Calculated properties

1. IrSi [Pnma], Ag on Si's site, rich limits set by the pure elements or spontaneous vacancies, ignoring other compounds: r2SCAN meta-GGA (remark: not checked against measurements) solution energy (Ir-rich, Ag from bulk Ag) 2.15 eV, solution energy (Si-rich, Ag from bulk Ag) 3.61 eV
2. TaN [P-6m2, No. 187], vanadium interstitial: PBEsol on r²SCAN geometries (remark: not checked against measurements) solution energy (against bulk V) 9.43 eV
3. Ti [P63/mmc, No. 194], Ar_i center, most stable site, Ar next to 6 Ti, Ar taken from Ar gas: RPBE on rescaled r²SCAN geometries (remark: not checked against measurements) solution energy (without zero-point energy) 6.63 eV, solution energy (with zero-point energy from r2SCAN) 6.68 eV
4. interstitial Sn in amorphous Zr2Al2O7, charge +3, Fermi level at mid-gap, mean over cells' lowest sites: PBEsol on r²SCAN geometries (remark: not checked against measurements; a learned potential made the glass) solution energy (against bulk Sn) 1.80 eV, solution energy (against a free Sn atom) -1.76 eV
5. Ni3Al [Pm-3m, No. 221], one Br atom captured by the Al monovacancy, Br next to 12 Ni, including the vacancy's formation, Br taken from HBr with release of H2, removed Al referred to the pure element: r²SCAN+rVV10 on rescaled r²SCAN geometries (remark: not checked against measurements; run without spin, though r2SCAN would give the crystal moments) solution energy (without zero-point energy) 4.66 eV, solution energy (with zero-point energy from r2SCAN) 4.65 eV
6. IrAl [Pm-3m], Pd on Ir's site: PBEsol on r²SCAN geometries (remark: not checked against measurements) solution energy (against bulk Pd and bulk Ir) 0.33 eV
7. an extra Ag atom in amorphous La2O3, charge -1, Fermi level at mid-gap, mean over cells' lowest sites: HSE06 on r²SCAN geometries (remark: not checked against measurements; a learned potential made the glass; the glass settled further in some cells) solution energy (against a free Ag atom) -0.53 eV
8. TiSi2 [Fddd, No. 70], I_i center, most stable site, I takes a site of Si and pushes that atom out, I next to 5 Ti and 10 Si, host Si displaced off the lattice sites, I taken from I2 gas: PBEsol on rescaled r²SCAN geometries (remark: not checked against measurements; the small cell strains the interstitial, raising its energy) solution energy (without zero-point energy) 4.46 eV, solution energy (with zero-point energy from r2SCAN) 4.49 eV
9. ZrSi2 [Cmcm, No. 63], Sn_Si center, the lowest of the inequivalent sites: RPBE on r²SCAN geometries (remark: not checked against measurements) solution energy (against bulk Sn and bulk Si) 0.69 eV
10. W2C [P-31m, No. 162], Sn_C center, the lowest of the inequivalent sites: r2SCAN meta-GGA (remark: not checked against measurements) solution energy (against bulk Sn and diamond) 7.34 eV
11. interstitial Zn in amorphous Ru50Ti50, relaxed from the largest voids, mean over sites: r2SCAN meta-GGA (remark: not checked against measurements; a learned potential made the glass) solution energy (against bulk Zn) 0.22 eV
12. HfB2 [P6/mmm, No. 191], one F atom captured by the B monovacancy, F next to 3 Hf and 4 B, including the vacancy's formation, F taken from HF with release of H2, removed B referred to the pure element: PBEsol on rescaled r²SCAN geometries (remark: not checked against measurements) solution energy (without zero-point energy) 5.90 eV, solution energy (with zero-point energy from r2SCAN) 5.88 eV